Computed values

At the r2SCAN+rVV10 level, the 180° domain wall on (010) in polar orthorhombic (Pca21) Hf0.5Zr0.5O2 (with the tetragonal pattern kept and the polar layers in register, cations ordered in planes that alternate along c, at -2% biaxial strain across the polar axis) shows a mean bond length of Hf (inside a domain) of 2.126 Å, a mean bond length of Zr (inside a domain) of 2.142 Å, a mean bond length of Hf (at the wall) of 2.205 Å, a mean bond length of Zr (at the wall) of 2.215 Å, a mean bond length of Hf (at the moving wall's transition state) of 2.164 Å and a mean bond length of Zr (at the moving wall's transition state) of 2.178 Å.